Within SevenNet-0 (machine-learned potential), FeCo4Ni [P3m1] (+1% biaxial strain in the (0001) plane) is found to have a volume of 11.0 Å³/atom.